Computed values

| formula | space group | system | method | remark | result |
|---|---|---|---|---|---|
| (110)-oriented TiGeSi surface | F222, #22 | 8.5 Å film | DFT (PBE) | - | density of states within about 0.2 eV of the Fermi energy 0.572 states/eV per atom |
| (0001)-oriented LiHg3 surface | P6_3/mmc, #194 | 7.2 Å film | r2SCAN meta-GGA | doubtful | density of states within about 0.2 eV of the Fermi energy 0.588 states/eV per atom |
| (010)-oriented TiSi surface | Cmmm, #65 | 16.5 Å film | LDA (VWN) | - | density of states within about 0.2 eV of the Fermi energy 0.652 states/eV per atom |
| (101)-oriented VSb2 surface | I4/mcm, #140 | 10.5 Å film | r2SCAN meta-GGA | - | density of states within about 0.2 eV of the Fermi energy 0.671 states/eV per atom |
| (11-20)-oriented CuAu surface | P-6m2, #187 | 8.6 Å film | DFT (PBE) | - | density of states within about 0.2 eV of the Fermi energy 0.342 states/eV per atom |
| (001)-oriented ZnAgCa surface | C2/m, #12 | 21.1 Å film | DFT (PBEsol) | - | density of states within about 0.2 eV of the Fermi energy 0.542 states/eV per atom |
| RuWO4 | - | (010)-oriented slab, about 14 Å thick ({110} on the underlying tetragonal axes) | DFT (PBE) | - | density of states within about 0.2 eV of the Fermi energy 0.413 states/eV per atom |
| (11-20)-oriented MoTiN2 surface | P6_3/mmc, #194 | 7.2 Å film | DFT (PBE) | - | density of states within about 0.2 eV of the Fermi energy 0.583 states/eV per atom |
| (010)-oriented Si2CGe surface | Cm, #8 | 5.1 Å film | PBEsol+D3(BJ) | - | density of states within about 0.2 eV of the Fermi energy 0.387 states/eV per atom |
| CoCu2 | I4/mmm | (100) surface, 6.1 Å film | DFT (PBE) | - | density of states within about 0.2 eV of the Fermi energy 0.869 states/eV per atom; spin polarisation of the electronic states near the Fermi level -61.53 %; maximum site-projected spin moment 1.803 μ_B |
| (11-20)-oriented AlB2-type ZrB2 surface | - | 6.3 Å film | DFT-LDA | doubtful: the k-mesh, or the interpolation on it, may be too coarse | density of states within about 0.2 eV of the Fermi energy 0.397 states/eV per atom |
| (111)-oriented ScMg3 surface | Pm-3m, #221 | 5.2 Å film | revPBE | - | density of states within about 0.2 eV of the Fermi energy 1.312 states/eV per atom |
| BeTiB | P-6m2 | - | DFT (PBE) | - | density of states within about 0.2 eV of the Fermi energy 0.400 states/eV per atom; Fermi velocity averaged over the Fermi surface 4.793 10⁵ m/s |
| VSe2 | P-3m1, #164 | freestanding sheet, 3 layers | DFT-LDA | - | density of states within about 0.2 eV of the Fermi energy 0.802 states/eV per atom |
| Ba2Bi3 | Immm | (010) surface, 11.7 Å film | revPBE+D3(BJ) | - | density of states within about 0.2 eV of the Fermi energy 0.460 states/eV per atom |
| Au | - | (001) film, about 10 Å thick, with Cu for the outermost Au | RPBE | - | density of states within about 0.2 eV of the Fermi energy 0.312 states/eV per atom |